Computed values

DFT-r2SCAN run on Ga3Al5PAs7 [Pm, No. 6] finished: cell volume per atom = 22.5 Å3/atom
r2SCAN+SOC run on Zr3Ti3Sn2Pb [P-62m] finished: cell volume per atom = 21.1 Å3/atom
GAM run on strontium aluminum niobate [P4/mmm, No. 123], P4/mmm order with 33% unlike pairs finished: cell volume per atom = 12.4 Å3/atom
DFT-HSE06 run on VMo3Au2 [P1] finished: cell volume per atom = 15.7 Å3/atom
PET-OMAD-S (machine-learned potential) run on NiAg8In5 [Amm2], -1% biaxial strain in the (001) plane finished: cell volume per atom = 17.8 Å3/atom
DFT (LDA) run on SrPd2O6 [P-31m] finished: cell volume per atom = 13.2 Å3/atom
vdW-DF3-opt2 run on Co2NiAl5 [I4mm, No. 107], +2.4% uniaxial strain along [100] finished: cell volume per atom = 12.6 Å3/atom
DFT-HSE06 run on Sc3SnP2 [P63/mmc, No. 194] finished: cell volume per atom = 20.7 Å3/atom
DFT-r2SCAN run on La3HgO [Pm-3m, No. 221] finished: cell volume per atom = 25.7 Å3/atom
DFT-HSE06 run on CaMg2MnSe4 [Fmmm, No. 69] finished: cell volume per atom = 21.9 Å3/atom
SevenNet-0 (machine-learned potential) run on SmAsSe [P4/nmm, No. 129], -1.2% biaxial strain in the (001) plane finished: cell volume per atom = 23.4 Å3/atom
DFT-r2SCAN run on Cs2ZnSi [Cmcm, No. 63], -2% biaxial strain in the (001) plane finished: cell volume per atom = 37.3 Å3/atom